Computed values

4H-SiC [P6₃mc], S substitutional on C (SC), 4H polytype, charge +1, spin 1/2, on the hexagonal site of C, about Cs symmetry, nucleus: C with 4 Si at 1.88 to 1.89 Å, 3.56 Å from the atom with the most spin, mean of 2 alike by r2SCAN on HSE06 geometries (remark: in a test radical the isotropic part was over 25% off the all-electron value) → A_iso(¹³C) 23.0 MHz, axial component b of the carbon-13 hyperfine tensor (A∥ = a + 2b) 0.18 MHz
cubic diamond (C), Sn-vacancy complex (VC–SnC), charge -1, spin 1/2, about C2h symmetry, nucleus: C with 3 C at 1.51 Å and 1 Sn at 2.08 Å, 2.84 Å from the atom with the most spin, mean of 2 alike by r2SCAN on HSE06 geometries (remark: in a test radical the isotropic part was over 25% off the all-electron value) → A_iso(¹³C) -9.93 MHz, axial component b of the carbon-13 hyperfine tensor (A∥ = a + 2b) -1.01 MHz